DFT results

[HSE06] N substituting for O near the a-Al2O3/a-In3GaZn2O8 interface, mixed Ga/In/Zn coordination (1/1/2), 6.9 Å inside a-In3GaZn2O8 from interface 1 (remark: one site in one model; the glass itself may hold the carrier; includes a wider rearrangement of the stack; not converged with the cell's size; this method missed its lab check): transition level above valence band of amorphous In3GaZn2O8 (+5/+3) = 1.61 eV, transition level below conduction band of amorphous In3GaZn2O8 (+5/+3) = 0.65 eV, transition level above valence band of amorphous Al2O3 (+5/+3) = 1.49 eV, transition level below conduction band of amorphous Al2O3 (+5/+3) = 3.95 eV, transition level above valence band of amorphous In3GaZn2O8 (+3/-1) = 1.74 eV, transition level below conduction band of amorphous In3GaZn2O8 (+3/-1) = 0.52 eV
[HISS] Zn substituting for Hf near the a-HfO2/a-In3GaZn2O8 interface, 2.5 Å from interface 2 in a-HfO2, coordinated by 7 O (remark: one site in one model; a metastable level in HSE06; the same calculation in HSE06 missed its lab check): transition level above valence band of amorphous In3GaZn2O8 (-1/-2) = 1.40 eV